{"formula": "bare W(110) surface", "case": "reaction [C2H5O]* + HfI4 → I* + [C2H5O]HfI3 at a full inhibitor layer of ethanol (bound by EtOH → C2H5O* + ½ H2; 6.7 per nm²), 1.48 nm² of surface per supercell", "xc": "optB88-vdW//r2SCAN+rVV10", "remark": "not checked against measurements; a lower path may exist; from a constrained structure, not a true saddle; the top may be a constrained point on the way into the layer", "transition-state energy (relative to the separated reactants) [eV]": 0.40}
{"formula": "α-cristobalite SiO2(101) with 4.9 single silanols per nm²", "case": "reaction O-H* + Hf(MeCp)2Me(OMe) → O-Hf(MeCp)2Me* + MeOH (Hf(MeCp)2Me(OMe) = methoxo(methyl)bis(methylcyclopentadienyl)hafnium), 1.63 nm² cell", "xc": "r2SCAN+rVV10", "remark": "this method missed its lab check on barriers", "activation barrier (from the adsorbed state) [eV]": 0.33, "transition-state energy (relative to the separated reactants) [eV]": -0.80}
{"formula": "bare Cu(111) versus methylated amorphous SiO2 (a model of SiOCH), with 2.8 Si-CH3 and 1.4 OH per nm²", "case": "initial uptake of tris(tert-butoxy)(hydroxy)silane with no inhibitor, precursor at 10 Pa", "xc": "transition-state theory on rev-vdW-DF2//r2SCAN+rVV10 (no better than guessing on published processes)", "remark": "this method missed its lab check on sticking probabilities; first steps on ideal surfaces, not a film's selectivity; one patch of a glass that a learned potential made; the slab may have a lower form; this approach missed its lab check on selectivity", "log10 of the uptake rate on Cu(111) over that on SiOCH (150 °C)": 6.3, "log10 of the uptake rate on Cu(111) over that on SiOCH (250 °C)": 5.5, "log10 of the uptake rate on Cu(111) over that on SiOCH (350 °C)": 5.1}
{"formula": "a-HfO2 with an OH site density of 6.7 sites/nm²", "case": "(cyclopentadienyl)tris(dimethylamido)zirconium adsorbed on a full inhibitor layer of (dimethylamino)trimethylsilane (bound by SiMe3(NMe2) + H* → SiC3H9* + C2H7N; 2.5 per nm²), 1.19 nm² of surface per supercell", "xc": "r2SCAN+rVV10", "remark": "not checked against measurements; one patch of a glass that a learned potential made", "molecular adsorption energy (negative if bound) [eV]": -0.78}